Computed values

r2SCAN gives In$_{3}$RhMgY (Pmma, orthorhombic) an unscreened Drude plasma energy of 3.86 eV, an unscreened plasma energy (minimum over polarisation directions) of 3.66 eV, an energy of the lowest plasmon mode of 12.71 eV, a percentage of solar radiation absorbed by an opaque slab of 43 %, a T$_{vis}$ of a 10 nm film of 17 % and a width of the photon-energy range with hyperbolic dispersion of 0.00 eV.